Task: estimate the r2SCAN-D4/SMD//B3LYP-D4 with no outer waters and a literature proton hydration energy result for the aqueous equilibrium [AsO3(OH)]²⁻ ⇌ [AsO4]³⁻ + H⁺ (remark: the same calculation in ωB97M-V/SMD missed its lab check; the method's mean absolute error on like measurements is 4.0 log units).
Answer: acid dissociation constant (pKa) at 25 °C 22.1

Task: estimate the HSE06 on r2SCAN+rVV10 geometries result for Nb- and N-doped o-Hf<sub>0.5</sub>Zr<sub>0.5</sub>O<sub>2</sub> (Pca2₁), Nb on 12.5% of cation sites and N on 6.25% of anion sites (no applied stress, one quasirandom Hf<sub>14</sub>Zr<sub>14</sub>Nb<sub>4</sub>O<sub>60</sub>N<sub>4</sub> supercell, single-domain homogeneous reversal by way of the T phase (P4_2/nmc)) (remark: not checked against measurements; the tetragonal structure is distorted).
Answer: activation barrier for ferroelectric switching 50.6 meV per formula unit

Task: estimate the optB88-vdW//rev-vdW-DF2 result for the decomposition of adsorbed SiHN(C(CH<sub>3</sub>)(NCH<sub>3</sub>))(CH<sub>3</sub>) to adsorbed N,N'-dimethylacetamidinate and adsorbed SiH over the Co/Si-terminated (100) surface of CoSi (Me-amd: N,N'-dimethylacetamidinate) (remark: the same calculation in rev-vdW-DF2 missed its lab check).
Answer: E<sub>a</sub> from the adsorbed reactant 0.07 eV

Q: What does r2SCAN+rVV10 give for a loss peak (mostly the scissor of NH2 bonded to Si) in the infrared difference spectrum (after less before, reacting groups only, field normal to the surface, 20 cm-1 line width) of the step N-H* + MoCl5 → N-MoCl4* + HCl on NH<sub>2</sub>/NH-terminated β-Si<sub>3</sub>N<sub>4</sub>(0001) (6.0 NH<sub>2</sub> nm⁻², 6.0 NH nm⁻²) (cell area 1.5 nm²) (remark: not checked against measurements; the product may have lower forms)?
A: The IR intensity loss per cell (equivalent single line of the same peak height) is 180 km/mol.

Task: estimate the ωB97X-D3(BJ) result for the gas-phase silylation Ir(acac)(CO)2 + SiH4 → Ir(SiH3)(CO)2 + Hacac (Hacac: acetylacetone (enol), acac: acetylacetonate).
Answer: singlet TS entropy with respect to the isolated reactants (step 1 of 2, 298 K, 1 bar) -132.8 J/(mol K) and ZPE correction to the TS enthalpy relative to the isolated reactants (singlet surface, step 1 of 2) 3.1 kJ/mol

Q: What does scalar-relativistic CCSD(T) give for an isolated system of one neutral phosphorus atom and one neutral nickel atom (state: lowest found, energy reference: free atoms) (remark: not checked against measurements)?
A: The interaction energy ΔE<sub>int</sub> at 0.2 Å is 8009.6 eV, the interaction energy ΔE<sub>int</sub> at 0.25 Å is 5047.1 eV, the interaction energy ΔE<sub>int</sub> at 0.3 Å is 3294.8 eV, the interaction energy ΔE<sub>int</sub> at 0.35 Å is 2231.1 eV, the interaction energy ΔE<sub>int</sub> at 0.4 Å is 1549.7 eV and the interaction energy ΔE<sub>int</sub> at 0.45 Å is 1105.9 eV.

Q: What does r2SCAN+rVV10 give for Y- and F-doped o-HfO<sub>2</sub> (Pca2₁), Y on 3.12% of cation sites and F on 1.56% of anion sites (stress-free, one Hf<sub>31</sub>YO<sub>63</sub>F SQS, most favourable unconstrained ferroelectric reversal path identified in a cell of 32 f.u.)?
A: The volume per cation at the transition state is 33.07 Å^3 and the computed band-gap energy (at the transition state) is 5.0 eV.

Q: What does rev-vdW-DF2 give for the reaction SiHOC(CH3)(CHC(CH3)(O))* → SiOC(CH3)(CHC(CH3)(O))* + H* on Ru(10-15)?
A: The Si–H distance in the transition state, breaking bond is 2.14 Å, the TS imaginary mode frequency with a frozen slab (absolute value) is 344 cm^-1, the net Bader charge of the adsorbate at the transition state is -0.42 e and the ZPVE correction to the forward barrier height is -0.01 eV.

Task: estimate the CCSD(T)//ωB97X-D3(BJ) result for the gas-phase dissociative electron attachment e⁻ + Y(vinyl)Cl2 → YCl2 + C2H3⁻ (remark: not checked against measurements).
Answer: thermochemical threshold E<sub>th</sub>(0 K) 2.87 eV

Q: What does B3LYP-D4/C-PCM with no outer waters give for the aqueous [SnF<sub>3</sub>(OH)<sub>2</sub>(H<sub>2</sub>O)]⁻ ion (six-coordinate octahedral, total spin 0)?
A: The shortest Sn–F bond length is 2.013 Å, the max. Sn-F bond distance is 2.028 Å, the Sn–OH distance is 2.016 Å and the length of the Sn–O(aqua) bond is 2.290 Å.

Task: estimate the r2SCAN molecular dynamics result for one impact of a neutral 6.8 eV Xe atom on Pt(111) without adsorbates (θ<sub>i</sub> = 45° from the normal, impact parameters b<sub>1</sub> = 1.71 Å and b<sub>2</sub> = 0.47 Å (both top-layer Pt), T<sub>s</sub> = 0 K, at F<sub>max</sub> on the projectile) (remark: one trajectory, not a mean).
Answer: net force on the projectile 8.6 eV/Å, projectile–Pt nearest-neighbor distance 2.24 Å, instantaneous penetration depth of the projectile from the topmost host atom (negative above it) -2.02 Å and instantaneous projectile kinetic energy 4.30 eV

Q: What does DD-RSH-CAM give for Ag<sub>Al</sub> in B3 AlAs (remark: this charge state isn't settled)?
A: The shortest Ag–As bond length, q = +1 is 2.53 Å, the displacement of Ag from the lattice site in charge state +1 is 0.02 Å, the shortest Ag–As bond length, q = 0 is 2.54 Å, the displacement of Ag from the lattice site in charge state 0 is 0.06 Å, the shortest Ag–As bond length, q = -2 is 2.51 Å and the displacement of Ag from the lattice site in charge state -2 is 0.06 Å.

Q: What does optB88-vdW//rev-vdW-DF2 give for RuO4 adsorbed on Al-terminated RuAl(100) precovered with 6.5 CH3 per nm² (1.07 nm² cell) (remark: the same calculation in rev-vdW-DF2 missed its lab check on clean surfaces; the surface itself rearranges; the layer rearranges into a higher form than its reference, and a lower one may exist)?
A: The E<sub>ads</sub> (negative if bound) is -6.51 eV and the adsorption energy difference from the bare surface (positive if weaker) is 1.83 eV.

Q: What does r²SCAN give for Al in #225 (fully relaxed (111)[11-2] shear deformation)?
A: The minimum eigenvalue of the acoustic tensor at 10.5% shear strain is 15.6 GPa and the minimum eigenvalue of the acoustic tensor at 14% shear strain is 9.4 GPa.

Task: estimate the r²SCAN result for ZrIr in Cmcm (remark: not checked against measurements).
Answer: λ<sub>ep</sub> 0.199, λ<sub>tr</sub> (∥ a) 0.222, λ<sub>tr</sub> (∥ b) 0.219, c-axis transport electron–phonon coupling constant 0.193 and ω<sub>log</sub> 12.0 meV

Q: What does RPBE//rev-vdW-DF2 give for an adlayer of NH on the Si termination of CoSi<sub>2</sub>(111) (surface cell area 1.12 nm²) (remark: not checked against measurements; the surface itself rearranges; at best metastable in rev-vdW-DF2; lies above a mixture of thinner and denser layers in rev-vdW-DF2)?
A: The ΔE<sub>f</sub> per adsorbate at 13.5 nm^-2 vs. NH<sub>3</sub>(g) and H<sub>2</sub>(g), mean is 0.63 eV.

Q: What does RPBE-D3//r2SCAN+rVV10 give for hexafluoroacetylacetone (enol) adsorbed on bare InP(110) (non-dissociative adsorption, θ = 0.68 nm⁻²) (remark: the same calculation in r2SCAN+rVV10 missed its lab check)?
A: The adsorption energy E<sub>ads</sub> (negative = exothermic) is -0.65 eV.

Task: estimate the RPBE result for the (013)-twin boundary in MnP-prototype NiSi (remark: not checked against measurements; the work of separation may be too high; may not be converged).
Answer: work of separation, W<sub>sep</sub> 2.56 J/m²

Task: estimate the optB88-vdW//rev-vdW-DF2 result for the elementary step MoO<sub>2</sub>F* + * → MoO<sub>2</sub>* + F* on Mo(110) (remark: this method puts whole depositions too far uphill).
Answer: surface reaction energy ΔE, each adsorbate in its own cell 0.06 eV

Q: What does harmonic transition-state theory on rev-vdW-DF2 give for N,N'-dimethylacetamidinate (Me-amd) dissociation Al(Me-amd)(CH<sub>3</sub>)<sub>2</sub>* → Al(CH<sub>3</sub>)<sub>2</sub>* + Me-amd* on Al/Ir-terminated IrAl(110) (Me-amd: N,N'-dimethylacetamidinate) (remark: this method missed its lab check on barriers)?
A: The log10(k<sub>f</sub>/s⁻¹) at 200 °C is 12.2, the log10(k<sub>f</sub>/s⁻¹) at 300 °C is 12.5, the log10(k<sub>f</sub>/s⁻¹) at 400 °C is 12.7, the log10(k<sub>rev</sub>/s⁻¹) at 300 °C, per site at unit coverages is 11.1 and the log10 of the probability of reaction per surface impingement from the gas at 300 °C is 0.0.

Task: estimate the CCSD(T)//ωB97X-D3(BJ) result for the gas-phase dissociative ionization e⁻ + tBuNH2 → CH3C(CH2)(CH3)NH2⁺ (rearranged) + H + 2 e⁻ (parent molecule: tert-butylamine).
Answer: thermochemical threshold E<sub>th</sub>(0 K) 9.27 eV

Q: What does r²SCAN give for a Zn atom (bonded to 4 O; to 5 O without the defect; 2.64 Å from the defect) at interstitial H (charge -1; as H on metal; nearest metals In at 1.8 Å, In at 2.1 Å, Zn at 2.6 Å, Ga at 3.1 Å and In at 3.2 Å) in In-Ga-Zn oxide (amorphous, 3:1:2 metal atomic ratio) (remark: such values missed their lab check; a learned potential made the glass; usually not the lowest form at this charge)?
A: The ⁶⁷Zn quadrupolar coupling constant C_Q is -27.6 MHz and the electric field gradient asymmetry parameter is 0.77.

Q: What does r2SCAN+rVV10 give for the band of the bend of SiH bonded to C and two Si (mixed with the C-Si stretch of SiH2 bonded to C and Si; skeletal bend at C bonded to four Si; the 2nd highest in wavenumber of 3 such; one mode per cell) at the reacting site after the step Si2H6(g) → Si2H5* + H* (at the two atoms of one dimer (bare Si and bare C)) on clean Si(001)-2×1 (2.4 nm² cell) (remark: the product may have lower forms)?
A: The participation of the named motion in the band is 42 %.

Q: What does transition-state theory on rev-vdW-DF2//r2SCAN+rVV10 give for the reaction C4H9S* → C4H8 + S* + H* at a full inhibitor layer of butanethiol (bound by BuSH + OH* → C4H9S* + H2O; 3.1 per nm²) on a-Ta<sub>2</sub>O<sub>5</sub> with an OH site density of 4.7 sites/nm² (1.27 nm² supercell) (remark: r2SCAN+rVV10 missed its lab check on layers' densities and losses; one patch of a glass that a learned potential made; the slab has a lower form)?
A: The log₁₀ of the net reaction rate per surface site (s⁻¹) at 150 °C, side reactions ignored is -6.9, the log₁₀ of the net reaction rate per surface site (s⁻¹) at 250 °C, side reactions ignored is -3.1, the log₁₀ of the net reaction rate per surface site (s⁻¹) at 350 °C, side reactions ignored is -0.4 and the log₁₀ of the net reaction rate per surface site (s⁻¹) at 450 °C, side reactions ignored is 1.4.